Computed values

formula & symmetry & theory & result \\
\hline
La5AgTi2O7S5 & Pnma & r2SCAN shifted to the HSE06 gap & zero-frequency electronic refractive index 2.40; ε∞ 5.76; n(589 nm) 2.54; long-wavelength birefringence 0.028; birefringence Δn at 589 nm 0.063; E_onset (direct absorption, α = 1/μm) 2.86 eV \\
MgGeN2 & Cm & r2SCAN shifted to the HSE06 gap & zero-frequency electronic refractive index 2.14; ε∞ 4.57; n(589 nm) 2.20; long-wavelength birefringence 0.028; birefringence Δn at 589 nm 0.038; Abbe no. 22 \\
SrCa2PdO5 & Immm & r2SCAN shifted to the HSE06 gap & zero-frequency electronic refractive index 2.28; ε∞ 5.20; n(589 nm) 2.48; long-wavelength birefringence 0.110; birefringence Δn at 589 nm 0.503; E_onset (direct absorption, α = 1/μm) 1.79 eV \\
Rb2AlBr5 & I4mm & r2SCAN+rVV10 shifted to the HSE06 gap & zero-frequency electronic refractive index 1.71; ε∞ 2.92; n(589 nm) 1.74; long-wavelength birefringence 0.038; birefringence Δn at 589 nm 0.043; Abbe no. 36 \\
PbTcCl6 & C2/m & r2SCAN+rVV10 shifted to the HSE06 gap & zero-frequency electronic refractive index 2.08; ε∞ 4.33; n(589 nm) 2.20; long-wavelength birefringence 0.232; birefringence Δn at 589 nm 0.304; Abbe no. 9.3 \\
Ba2InTiS5 & Cmc21 & r2SCAN+rVV10 shifted to the HSE06 gap & zero-frequency electronic refractive index 2.31; ε∞ 5.33; n(589 nm) 2.43; long-wavelength birefringence 0.080; birefringence Δn at 589 nm 0.150; E_onset (direct absorption, α = 1/μm) 2.57 eV \\
LiBa2AgH6 & Fm-3m & r2SCAN shifted to the HSE06 gap & zero-frequency electronic refractive index 2.34; ε∞ 5.49; n(589 nm) 2.67; E_onset (direct absorption, α = 1/μm) 2.10 eV; calculated blueshift of the absorption onset from the bandgap 0.04 eV; E_onset (direct absorption, α = 10/μm) 2.93 eV \\
LiPaAsN & P4/nmm & r2SCAN shifted to the HSE06 gap + spin-orbit coupling & zero-frequency electronic refractive index 4.07; ε∞ 16.5; n(589 nm) 4.09; long-wavelength birefringence 0.620; birefringence Δn at 589 nm 0.391; E_onset (direct absorption, α = 1/μm) 0.48 eV \\
ordered CdSe0.8S0.2 & P3m1 & r2SCAN+rVV10 shifted to the HSE06 gap & zero-frequency electronic refractive index 2.43; ε∞ 5.93; n(589 nm) 2.64; long-wavelength birefringence 0.012; birefringence Δn at 589 nm 0.059; E_onset (direct absorption, α = 1/μm) 1.66 eV \\
Cd2ZnPuO6 & R3 & r2SCAN shifted to the HSE06 gap & zero-frequency electronic refractive index 2.26; ε∞ 5.10; n(589 nm) 2.37; long-wavelength birefringence 0.066; birefringence Δn at 589 nm 0.090; E_onset (direct absorption, α = 1/μm) 2.60 eV \\
Cs5AgPoO2 & P4/mmm & r2SCAN+rVV10 shifted to the HSE06 gap & zero-frequency electronic refractive index 1.93; ε∞ 3.74; n(589 nm) 2.04; long-wavelength birefringence 0.075; birefringence Δn at 589 nm 0.110; E_onset (direct absorption, α = 1/μm) 2.82 eV \\
FeGa2(PO4)3 & C2 & r2SCAN+U shifted to the HSE06 gap & zero-frequency electronic refractive index 1.63; ε∞ 2.66; n(589 nm) 1.65; long-wavelength birefringence 0.037; birefringence Δn at 589 nm 0.043; Abbe no. 40 \\
NaLu(SO4)2 & P21/m & r2SCAN shifted to the HSE06 gap & zero-frequency electronic refractive index 1.64; ε∞ 2.68; n(589 nm) 1.65; long-wavelength birefringence 0.051; birefringence Δn at 589 nm 0.053; Abbe no. 77 \\
Ag3Zn2F7 & I4/mmm & r2SCAN shifted to the HSE06 gap & zero-frequency electronic refractive index 1.65; ε∞ 2.74; n(589 nm) 1.68; long-wavelength birefringence 0.002; birefringence Δn at 589 nm 0.003; Abbe no. 44 \\
TlSbSeS & P-1 & r2SCAN+rVV10 shifted to the HSE06 gap & zero-frequency electronic refractive index 3.27; ε∞ 10.7; n(589 nm) 4.06; long-wavelength birefringence 0.687; birefringence Δn at 589 nm 1.305; E_onset (direct absorption, α = 1/μm) 1.65 eV \\
K2TlNiF6 & R-3 & r2SCAN+U shifted to the HSE06 gap & zero-frequency electronic refractive index 1.63; ε∞ 2.67; n(589 nm) 1.73; long-wavelength birefringence 0.012; birefringence Δn at 589 nm 0.078; E_onset (direct absorption, α = 1/μm) 2.56 eV \\
C13H19ClO4 & P21 & r2SCAN+rVV10 shifted to the HSE06 gap & zero-frequency electronic refractive index 1.61; ε∞ 2.59; n(589 nm) 1.62; long-wavelength birefringence 0.058; birefringence Δn at 589 nm 0.065; Abbe no. 58 \\
Yb4Mg3H14 & P-62m & r2SCAN shifted to the HSE06 gap & zero-frequency electronic refractive index 2.41; ε∞ 5.81; n(589 nm) 2.89; long-wavelength birefringence 0.011; birefringence Δn at 589 nm 0.041; E_onset (direct absorption, α = 1/μm) 2.39 eV \\
Cs3AcF7 & Cm & r2SCAN shifted to the HSE06 gap & zero-frequency electronic refractive index 1.65; ε∞ 2.71; long-wavelength birefringence 0.464; birefringence Δn at 589 nm 0.121; E_onset (direct absorption, α = 1/μm) 1.73 eV; calculated blueshift of the absorption onset from the bandgap 0.07 eV \\
Mn(NH3)2Cl2 & C2/m & r2SCAN+U+rVV10 shifted to the HSE06 gap & zero-frequency electronic refractive index 1.68; ε∞ 2.83; n(589 nm) 1.70; long-wavelength birefringence 0.073; birefringence Δn at 589 nm 0.079; Abbe no. 46 \\
KCd4P3 & R-3m & r2SCAN shifted to the HSE06 gap & zero-frequency electronic refractive index 3.22; ε∞ 10.4; n(589 nm) 4.07; long-wavelength birefringence 0.323; birefringence Δn at 589 nm 0.115; E_onset (direct absorption, α = 1/μm) 0.69 eV \\
ordered K0.25Li0.75MnF3 & Im-3 & r2SCAN+U shifted to the HSE06 gap & zero-frequency electronic refractive index 1.47; ε∞ 2.17; n(589 nm) 1.48; Abbe no. 74; E_onset (direct absorption, α = 1/μm) 6.24 eV; calculated blueshift of the absorption onset from the bandgap 0.81 eV \\
K2YbMgP2 & P-4m2 & r2SCAN shifted to the HSE06 gap + spin-orbit coupling & zero-frequency electronic refractive index 2.67; ε∞ 7.13; n(589 nm) 2.34; long-wavelength birefringence 0.205; birefringence Δn at 589 nm 0.041; E_onset (direct absorption, α = 1/μm) 1.28 eV \\
IrTe2Br & R3m & r2SCAN+rVV10 shifted to the HSE06 gap & zero-frequency electronic refractive index 3.32; ε∞ 11.0; n(589 nm) 4.67; long-wavelength birefringence 0.298; birefringence Δn at 589 nm 0.528; E_onset (direct absorption, α = 1/μm) 1.83 eV \\